Simulation summary

HSE06@PBE gives a sheet of In2GaSe3 in Cm (1 layer) a calculated bandgap of 2.31 eV.
PBE gives the (0001) surface of α-Ga2O3 (6.8-Å-thick slab) a calculated bandgap of 2.84 eV. As measured, bulk Ga2O3 (α, corundum, R-3c) has a band gap of 5.1 eV.
PBEsol gives the (100) surface of ordered Mg0.2Zn0.8S in #44 (5.7-Å-thick slab) a calculated bandgap of 2.51 eV.
PBE+D3(BJ) gives a two-dimensional crystal of HgPSe3 in #15 (2 monolayers) a calculated bandgap of 1.15 eV.
LDA predicts that MnCrAs2 in #26 has a calculated bandgap of 0.00 eV.
LDA predicts that In2Ga2As2BiSb in #6 has a calculated bandgap of 0.00 eV.
PBE0@PBE predicts that the (100) surface of BCT-ZnO (5.6-Å-thick slab) has a calculated bandgap of 4.05 eV. In the lab, bulk ZnO (hexagonal) shows a band gap of 3.3 eV (4 K, direct).
HSE06@PBE gives ZrS2 in #62 a calculated bandgap of 1.33 eV. In experiments on ZrS2 (P-3m1), the band gap is 1.82 eV.
HSE06@PBE predicts that GaBNP in #156 has a calculated bandgap of 1.25 eV.
optB88-vdW predicts that zinc-blende SnC has a calculated bandgap of 0.52 eV.
PBE predicts that Pb3GeSi8 in #8 has a calculated bandgap of 0.00 eV.
PBE gives the (100) surface of AlSc5N6 in #12 (4.7-Å-thick slab) a calculated bandgap of 0.00 eV.